Sr₂HfNbO₆ in P4/mmm, #123, at 9 GPa by r²SCAN → volume 13.0 Å³ per atom
Pd₂GeIn in C222, #21, at 2.5 GPa by GGA-PBEsol → volume 16.6 Å³ per atom
InGaN₂ in R3̄m, #166 by r²SCAN → volume 11.0 Å³ per atom
In₂SSeTe in R3m, #160 by PBE+D3(BJ) → volume 25.5 Å³ per atom